First-principles data

The (221) surface of Nb6RhPd (Pm-3) was studied in DFT-r2SCAN, where its electron work function equals 3.86 eV.
AgBiO3 (R-3) was studied in DFT-r2SCAN, where its hyperbolic window width ΔE equals 0.00 eV, its C*<sub>ab</sub> equals 9, its CIELAB lightness equals 56, its red–green coordinate a* equals 0.00, its CIE b* equals 9 and its flat-surface absorptance averaged over the solar spectrum equals 75 %.
Within r2SCAN+rVV10, the ThCr2Si2-type BaZn<sub>2</sub>As<sub>2</sub>(105) surface is found to have an E<sub>surf</sub> of 0.70 J/m2.
Within DFT-r2SCAN, Hf6RuBi2 (P-62m) is found to have a magnetic moment of 0.00 μ_B/atom.